Simulation summary

- rhombohedral Li2Ta4O11 (space group R-3c, No. 167): r²SCAN volume 12.0 Å³/atom
- orthorhombic ZnAlPS (space group Pmm2, No. 25): r²SCAN+rVV10 volume 19.8 Å³/atom
- orthorhombic LaIrO3 (space group Pnma, No. 62): r²SCAN volume 12.7 Å³/atom
- rhombohedral ordered ErTe0.5Se0.5 (space group R3m, No. 160): r²SCAN+rVV10 volume 25.1 Å³/atom
- orthorhombic LiSr3Tl (space group Pmmn, No. 59): r²SCAN+rVV10 volume 39.3 Å³/atom
- orthorhombic SrZn2O3 (space group Pmn2_1, No. 31): r²SCAN volume 13.8 Å³/atom
- tetragonal AgMg2AlS4 (space group I-42m, No. 121): HSE06+D3 volume 21.2 Å³/atom
- rhombohedral Ge3Ir2Te3 (space group R-3, No. 148): r²SCAN volume 22.9 Å³/atom
- rhombohedral Ni3Ge2 (space group R-3m, No. 166): r²SCAN volume 12.9 Å³/atom
- triclinic Li3Bi5(PO4)6 (space group P1, No. 1): r²SCAN+rVV10 volume 13.1 Å³/atom
- tetragonal AgCd2GaTe4 (space group I-42m, No. 121): r²SCAN+rVV10 volume 32.3 Å³/atom
- NdCdSn (space group I4/mmm): r²SCAN volume 27.1 Å³/atom
- rhombohedral La2C (space group R-3m, No. 166): r²SCAN volume 28.2 Å³/atom
- trigonal NaNiIO6 (space group P312, No. 149): r²SCAN+U+rVV10 volume 11.9 Å³/atom
- cubic BaRhP (space group P2_13, No. 198): r²SCAN volume 22.9 Å³/atom
- Zr4Ir (space group I4/m): r²SCAN volume 20.9 Å³/atom